Simulation summary

PbCO₄ [I4₁md, tetragonal]
functional: GGA-PBEsol
remark: doubtful: the gap is so narrow that the bands may be crossed or inverted
computed electronic band gap: 0.06 eV

MnBaAsCl [Cm, monoclinic], +1.2% biaxial strain in the (001) plane
functional: rev-vdW-DF2
net magnetization: 0.00 Bohr magnetons per atom

SnO2 [P42/nmc]
functional: vdW-DF-cx
computed smallest valence-to-conduction band gap at the same k-point: 0.949 eV
observed: SnO2 (tetragonal, P42/mnm): band gap = 3.6 eV

Rb6TiVO7 [Pc]
functional: r²SCAN
net magnetization: 0.07 Bohr magnetons per atom

Ti₂CoP₂Cl₂ [Cm, monoclinic]
functional: vdW-DF-cx+U
computed electronic band gap: 0.00 eV

ordered Sc₀.₆₂₅Al₀.₃₇₅N [P2/m, monoclinic], Pm order with 46% unlike pairs
functional: MACE-MPA-0 (machine-learned potential)
mean atomic volume: 10.4 Å3/atom

HfSi₃C₂Ge₂ [P3m1, trigonal]
functional: LDA
mean density of states in a window of roughly ±0.2 eV centred on EF: 0.343 states/eV per atom

RuTiBa₂O₆ [P4/mmm, tetragonal]
functional: r²SCAN
mean density of states in a window of roughly ±0.2 eV centred on EF: 0.138 states/eV per atom
degree of spin polarisation around EF: -75.23 %
max. atomic spin moment ms: 1.392 μ_B

ordered Rb₀.₅K₀.₅CaF₃ [Fm-3m, cubic]
functional: HSE06@PBE
computed smallest valence-to-conduction band gap at the same k-point: 8.565 eV

VPd3 [Pm-3m]
functional: SCAN
mean density of states in a window of roughly ±0.2 eV centred on EF: 1.161 states/eV per atom
average Fermi velocity: 2.456 10⁵ m/s
degree of spin polarisation around EF: 82.61 %
max. atomic spin moment ms: 1.618 μ_B

AlGaNSb [Pmm2, orthorhombic]
functional: LDA
mean atomic volume: 17.9 Å3/atom

HfBaGe₂O₇ [Imma, orthorhombic]
functional: GGA-PBEsol
enthalpy of formation: -2.37 eV/atom

ordered Zr₀.₄Ti₀.₆N [R-3m, rhombohedral], -2% uniaxial strain along [1-100]
functional: GGA-PBE
mean density of states in a window of roughly ±0.2 eV centred on EF: 0.410 states/eV per atom
E_strain: 4.997 meV/atom
uniaxial stress (+ tensile, − compressive): -7.525 GPa

MnO (manganous oxide) [R-3m, rhombohedral], -2% biaxial strain in the (0001) plane
functional: GGA-PBE
remark: doubtful: differences from other cells or methods may come from unequal k-meshes, smearings or other settings
max. atomic spin moment ms: 4.039 μ_B
observed: unstrained MnO (AF rB1 (rhombohedrally distorted B1), R-3m): ordered moment = 4.45 μB (for Mn)

Co₂RhTa [P4/mmm, tetragonal]
functional: PET-OMat-S (machine-learned potential)
remark: without LO-TO splitting
top zone-centre optical mode: 246 cm-1

CsCl-type LiAg
functional: GGA-PBEsol
elastic stiffness c44: 35.93 GPa

LuLaCs₂S₄ [C2/m, monoclinic]
functional: GGA-PBEsol
computed electronic band gap: 2.14 eV

Ta3NbC4 [Cmmm], +1.5% uniaxial strain along [001]
functional: PET-OMat-S (machine-learned potential)
mean atomic volume: 11.4 Å3/atom

TiSnPb₂O₆ [P4mm, tetragonal]
functional: GGA-PBE
frequency of the lowest Γ-point optical mode (negative values denote imaginary frequencies): 20.62 cm-1
mean electronic dielectric constant ε∞: 6.201
static refractive index n(0) averaged over directions: 2.490
birefringence Δn (ne − no): -0.097

Ge₂Sb₂Se₂Te₃ [Cm, monoclinic], +2.4% biaxial strain in the (001) plane
functional: MACE-MPA-0 (machine-learned potential)
mean atomic volume: 31.5 Å3/atom

HfSnO₄ [I4₁/a, tetragonal]
functional: GGA-PBEsol
mean atomic volume: 11.2 Å3/atom

Cu₅Cd₃ [Pmm2, orthorhombic]
functional: GGA-PBEsol
density ρ: 9.286 g/cm³
mean nearest-neighbour distance: 2.639 Å
unit cell dimension a: 2.820 Å
b: 8.695 Å
unit-cell edge length c: 4.777 Å
avg. NN distance at the Cu site (12 neighbors): 2.737 Å

ScZn₂CuSe₄ [I-42m, tetragonal]
functional: PET-OMat-S (machine-learned potential)
bulk modulus: 57 GPa

FeZnKF₆ [Imma, orthorhombic]
functional: PBE+U
net magnetization: 0.00 Bohr magnetons per atom